DFT results

crystal & symmetry & system & method & remark & work function [eV] & experiment \\
\hline
monoclinic PdPtSi2 & P2_1/m & (010) face, 7.1 Å thick layer & PBEsol & - & 4.9 & - \\
TiNi2AuZn2 & P4mm & (110) surface, 6.3 Å film & PBE & - & 4.5 & - \\
IrAl & - & (110) film, about 11 Å thick, with Pt for the outermost Al & r²SCAN & - & 5.7 & - \\
WC-type tantalum(III) nitride & - & (11-20) face, 7.3 Å thick layer & r²SCAN & - & 4.6 & TaN (phase not stated): work function 4.3 eV (film, approximate, gate metal) \\
rhombohedral BiPt2Lu2Sb & R3m & (11-20) face, 6.9 Å thick layer & PBEsol & - & 4.0 & - \\
monoclinic TaZrS2Se2 & Pm & two-dimensional structure, 3 monolayers & r²SCAN+D3(BJ) & doubtful & 5.2 & - \\
ditantalum pentoxide & - & slab cut parallel to the (010) plane, ca. 13 Å thick, outermost oxygen exchanged for sulfur & PBE & - & 4.2 & - \\
hexagonal Fe3Ge2 & P-6m2 & (11-20) face, 3.9 Å thick layer & PBEsol & - & 4.7 & - \\
WMo & Cmmm & (100) surface, 7.9 Å film & PBE & - & 4.0 & - \\
CsCl-type LaMg & - & (110) face, 14.0 Å thick layer & r²SCAN & - & 3.3 & - \\
orthorhombic NiPtV & Imm2 & (100) face, 4.0 Å thick layer & PBEsol & - & 4.9 & - \\
trigonal SnSi3C4 & P3m1 & (11-20) face, 4.8 Å thick layer & LDA & - & 5.1 & - \\
tetragonal Al4Ba & I4/mmm & (100) face, 13.7 Å thick layer & r²SCAN & - & 3.5 & - \\
Hf2NiCu & Amm2 & (010) surface, 4.8 Å film & optB88-vdW & - & 3.9 & - \\
rutile VO2 & P42/mnm & (100) surface, 4.5 Å film & r²SCAN+rVV10 & - & 5.7 & VO2 (P21/c): work function 4.81 eV \\
hexagonal titanium(III) phosphide & P6_3/mmc & (11-20) face, 5.2 Å thick layer & LDA & - & 4.6 & - \\
bcc columbium & - & (111) face, 10.5 Å thick layer & PBEsol & - & 3.9 & work function 4.36 eV (bcc, single crystal, (111) face) \\
orthorhombic Co2Fe3 & Fmmm & (010) face, 5.9 Å thick layer & PBEsol & - & 5.0 & - \\
monoclinic Cu5Ni2 & C2/m & (001) face, 14.9 Å thick layer & r²SCAN+rVV10 & - & 4.7 & - \\
Zr2S2SeTe & - & V_S^× center (site 2 of 2) in a sheet, 36-atom supercell & PBE & doubtful & 4.7 & - \\
CrB-type scandium monosilicide & - & (001) face, 7.3 Å thick layer & PBEsol & - & 3.7 & - \\
monoclinic MoWGe2Si2 & C2/m & (100) face, 4.0 Å thick layer & PBE & - & 4.5 & - \\
orthorhombic ruthenium diboride & - & (100) face, 7.1 Å thick layer & PBEsol & - & 5.0 & - \\
trigonal NbTiC & P3m1 & (11-20) face, 4.6 Å thick layer & PBE & - & 3.5 & - \\
SrSi2 & P4332 & (001) surface, 8.1 Å film & r²SCAN & - & 3.6 & - \\
tetragonal PdIrGe & P4/nmm & (100) face, 7.8 Å thick layer & r²SCAN & - & 4.9 & - \\
W3Ge2Si4 & - & slab cut parallel to the (100) plane, t_film ≈ 12 Å, surface ∥ parent {112}_tet, Ta replacing the outermost Si & revPBE & - & 3.4 & - \\
Be3Mn & Pm-3m & (111) surface, 7.4 Å film & r²SCAN & doubtful & 5.0 & - \\
tetragonal yttrium nickel borocarbide & I4/mmm & (100) face, 5.3 Å thick layer & PBEsol & - & 4.1 & - \\
tetragonal tungsten silicide & I4/mmm & (101) face, 5.9 Å thick layer & PBE & - & 5.1 & WSi2 (I4/mmm): work function 4.7 eV (approximate mid-value of reported values) \\
tetragonal iron hemiboride & I4/mcm & (101) face, 6.4 Å thick layer & PBEsol & - & 4.4 & Fe2B (I4/mcm): work function 3.3 eV \\
orthorhombic MoWSi4 & Cmmm & (010) face, 11.7 Å thick layer & PBE & - & 4.5 & - \\